Simulation summary

r2SCAN+rVV10 gives a full inhibitor layer of (3-aminopropyl)triethoxysilane (bound by APTES + H* → SiC7H18NO2* + C2H6O) on amorphous Al2O3 with 7.2 OH per nm² (1.11 nm² cell, 0.9 molecules per nm²) (remark: one more molecule would fit; one patch of a glass that a learned potential made; the slab has a lower form) a highest occupied level of the slab relative to vacuum of -6.21 eV and a slab CBM position on the absolute (vacuum) energy scale of -1.54 eV.
rev-vdW-DF2//r2SCAN+rVV10 predicts that the reaction C8H20NSi* → CH2* + C7H18NSi* at a full inhibitor layer of (tert-butyl)(dimethylamino)dimethylsilane (bound by SiMe2(tBu)(NMe2) → SiC8H20N* + ½ H2; 1.9 per nm²) on clean (0001) facet of Ru (1.57 nm² cell) (remark: r2SCAN+rVV10 missed its lab check on layers' densities and losses; other bonds change too) has an activation energy E_a of 0.49 eV.